NH₃-induced splitting of the Si–N bond in a water-solvated silicon nitride cluster (SiF₃-NHSiH₃), 3 added explicit waters, c(etchant) = 1 mol/L, along the associative path | ωB97M-V/SMD//B3LYP-D4 (remark: this method missed its lab check; ωB97M-V's Si-N barriers are far below those from measured etch rates) | Δ‡G at 25 °C (greatest increase from the reactants or any preceding local minimum): 48.9 kJ mol⁻¹ | lg(k/s⁻¹) per bond from Eyring theory at 25 °C and c(etchant) = 1 mol/L: 4.2
wz-AlN with O impurities on 6.25% of anion lattice sites, compensated by vacancies on 2.08% of cation lattice sites, (0001) film at -3% biaxial strain, Al47N45O3 cell, single domain | DFT-PBEsol (remark: not checked against measurements) | elastic modulus C11: 411 GPa | elastic modulus C12: 172 GPa | elastic modulus C13: 108 GPa | elastic modulus C33: 419 GPa | elastic modulus C44: 93 GPa
zinc-blende AlAs (space group F-43m), Si on the Al site (Si_Al), +1 charge state, excluding phonon scattering by free carriers | r2SCAN + T-matrix and Boltzmann transport (remark: this method missed its lab check on dopants that give free carriers; the defect's scattering is probably a little low) | lattice thermal conductivity at 300 K for a defect concentration of 1 × 10¹⁷ cm⁻³: 100 W m⁻¹ K⁻¹ | κph (T = 300 K, n_def = 1 × 10¹⁸ cm⁻³): 100 W m⁻¹ K⁻¹ | lattice heat conductivity for 1 × 10¹⁹ defects per cubic centimeter at 300 K: 96.3 W m⁻¹ K⁻¹ | κ_latt(300 K) at a defect concentration of 1×10²⁰ cm⁻³: 75.3 W m⁻¹ K⁻¹ | phonon thermal conductivity at 300 K and a defect density of 1 × 10²¹ cm⁻³: 39.6 W m⁻¹ K⁻¹
low-density a-InGaZnO₄ (ρ = 4.75 g/cm³), In atom (neighbours O at 2.01, 2.03, 2.07 and 2.10 Å; nearest metal Ga at 3.30 Å; 4.75 Å from the defect) at an O vacancy holding one H (charge 0; as H on metal; the missing O was bonded to 2 In and 1 Ga; nearest metals Ga at 1.7 Å, In at 2.7 Å, Zn at 3.3 Å, Ga at 3.3 Å and In at 3.4 Å) | LAK on r2SCAN geometries (remark: not checked against measurements; a learned potential made the glass; the isotropic part lacks core polarization) | ¹¹⁵In hyperfine tensor average (Axx + Ayy + Azz)/3: 49.9 MHz | weakest principal hyperfine coupling to the indium-115 nucleus: 48.9 MHz | intermediate-magnitude principal value of the ¹¹⁵In hyperfine tensor: 49.7 MHz | largest-magnitude eigenvalue of the In-115 hyperfine matrix: 51.0 MHz
gaseous Co(O2CH)2, name: bis(formato)cobalt | ωB97X-D3(BJ) | centre-to-ligand Co–O distance: 2.035 Å | smallest O–Co–O bond angle: 65 ° | largest angle subtended at Co by two O atoms: 136 °
(0001) face of bare cobalt, ordered monolayer of the thiol C8H18S (R-SH → RS* + ½ H2, R = octyl), molecules packed at 3.81 per nm², 1 to a cell | optB88-vdW on rev-vdW-DF2 geometries (remark: not checked against measurements; noisy by about 0.05 eV) | substrate work function before coating: 5.23 eV
amorphous Ta₂O₅ with 4.7 OH/nm², reaction O-H* + Hf(MeCp)2Me2 → O-Hf(MeCp)Me2* + MeCpH (Hf(MeCp)2Me2 = dimethylbis(methylcyclopentadienyl)hafnium), supercell area 1.27 nm², p_gas = 10 Pa | transition-state theory on r2SCAN+rVV10 (remark: this method missed its lab check on sticking probabilities; one patch of a glass that a learned potential made; the slab has a lower form; with estimated vibrations) | log10 of the net rate per site in s⁻¹ at 150 °C, for this reaction in the absence of competing ones: -2.4 | log10 of the net rate per site in s⁻¹ at 250 °C, for this reaction in the absence of competing ones: -1.2 | log10 of the net rate per site in s⁻¹ at 350 °C, for this reaction in the absence of competing ones: -1.4 | log10 of the net rate per site in s⁻¹ at 450 °C, for this reaction in the absence of competing ones: -1.5
PtF5 (space group P21/c) | optB88-vdW//rev-vdW-DF2 (remark: open d shells are described poorly without a U; only collinear orders in a small cell were searched) | total magnetic moment per formula unit: 1 μ_B | largest site-resolved magnetic moment: 0.43 μ_B
gaseous AlOI, name: iodooxoaluminium | CCSD(T)//ωB97X-D3(BJ) (remark: not checked against measurements) | ionisation energy (vertical): 9.89 eV | ionization energy (adiabatic): 9.64 eV | vertical electron affinity: 0.91 eV | AEA: 1.80 eV | VDE (anion): 2.48 eV
amorphous Ga-Zn-O with Ga:Zn = 1:1, O atom (neighbours Ga at 1.81 Å (which has 4 O), Ga at 1.85 Å (3 O), Ga at 1.92 Å (5 O); 3.21 Å from the defect) at an O vacancy (charge +1; the missing O was bonded to 2 Ga and 2 Zn; nearest metals Ga at 1.7 Å, Zn at 2.0 Å, Ga at 2.5 Å, Zn at 2.7 Å and Zn at 2.9 Å) | LAK on r2SCAN geometries (remark: not checked against measurements; a learned potential made the glass; this form is never the stable one in HSE06) | oxygen-17 isotropic hyperfine coupling (HFC): -29.1 MHz | principal ¹⁷O hyperfine coupling constant of smallest magnitude: -20.1 MHz | principal ¹⁷O HFCC (middle in magnitude): -20.3 MHz | principal value of A(¹⁷O) with the largest magnitude: -47.0 MHz
Y/Ta co-doped orthorhombic Pbcn HfO₂ with 12.5% Y and 12.5% Ta on the cation sites, zero external stress, random alloy modelled by one Hf₂₄Y₄Ta₄O₆₄ SQS | DFT (r2SCAN) (remark: not checked against measurements) | min(apc, bpc, cpc): 4.933 Å | intermediate axis length of the pseudocubic unit cell: 5.241 Å | longest edge of the pseudocubic cell: 5.749 Å
clean (110) surface of molybdenum, C atom (in C5MoO5; bonded to O and Mo; one of 2 alike) of the adsorbed product of the step Mo(CO)6 → Mo(CO)5* + CO*, surface concentration Γ = 0.89 nm⁻² | PBEsol ΔSCF on r2SCAN+rVV10 geometries (remark: not checked against measurements; the product may have lower forms) | chemical shift ΔEb of the C 1s photoelectron line after adding the work function of the surface without adsorbates, taking C attached to O and Mo in gas-phase Mo hexacarbonyl as zero: -2.86 eV
bare copper(110), reaction Hf(NMe2)4 → C8H23HfN4* + H* (by C-H scission; Hf(NMe2)4 = tetrakis(dimethylamido)hafnium) at a full inhibitor layer of butanethiol (bound by BuSH → C4H9S* + ½ H2; 5.6 per nm²), less one molecule per cell,, 1.08 nm² of surface per supercell | r2SCAN+rVV10 (remark: not checked against measurements; a product has no bond to the surface, and might desorb; the inhibitors move aside, over an unknown barrier) | reaction energy with the products still adsorbed, referenced to the separated reactants: 0.84 eV
molecular H₂ trapped interstitially in an amorphous In/Ga/Zn oxide, In:Ga:Zn = 1:2:1, average over void-adjacent sites, EF = EC, referenced to gas-phase H₂ | DFT (r2SCAN) (remark: a learned potential made the glass; not checked against measurements) | E_f(intact H₂, q = 0): 0.10 eV
elementary step HCN* + * → CN* + H* on Mo₅Si₃(110) with Si termination | rev-vdW-DF2 (remark: not checked against measurements) | ΔE_rxn (species adsorbed separately): -0.18 eV
the gas-phase reaction Al(Me-amd)(CH3)2 → Al(Me-amd) + C2H6, Me-amd: N,N'-dimethylacetamidinate | rev-vdW-DF2//PBE0-D3(BJ) (remark: not checked against measurements) | molar enthalpy of reaction at 298 K: 165.4 kJ mol⁻¹